{"formula": "LaCo2", "sg": "No. 191", "xc": "CHGNet 0.3.0 (machine-learned potential)", "volume [Å³/atom]": 18.7}
{"formula": "Hf3Zr4CN6", "sg": "P1", "case": "neutral Zr vacancy (site 1 of 4), 28-atom cell", "xc": "r2SCAN meta-GGA", "mean outward shift of the defect site's first shell of neighbours [Å]": 0.098, "largest shift of a host atom [Å]": 0.134}
{"formula": "stishovite (silica)", "case": "H-on-O substitution, 6.25% H", "xc": "DFT (PBEsol)", "net spin moment of the cell [μB]": 1, "largest spin moment on one atom [μB]": 0.192}
{"formula": "IrGe4", "sg": "C2/c", "xc": "HISS", "density of states within about 0.4 eV of the Fermi level [states/eV per atom]": 0.243}
{"formula": "In4GaAs3Sb2", "sg": "No. 160", "case": "(11-20) facet, 4.4 Å film", "xc": "HSE12+SOC", "ionization potential [eV]": 5.51}
{"formula": "BaPdIn", "sg": "No. 12", "case": "(001) facet, 22.8 Å film", "xc": "DFT (PBEsol)", "density of states within about 0.2 eV of the Fermi level [states/eV per atom]": 0.666}
{"formula": "PbMn2I6", "sg": "C2/m", "case": "neutral Pb-on-I antisite (next to 1 Mn and 2 Pb), 36-atom cell, from the pure elements", "xc": "rVV10", "formation energy [eV]": 2.97}
{"formula": "HfMoSn2Se8", "sg": "No. 12", "case": "2D form, 1 layer", "xc": "DFT (PBEsol)", "remark": "not the ground state", "density of states within about 0.2 eV of the Fermi level [states/eV per atom]": 0.550, "largest spin moment on one atom [μB]": 0.000}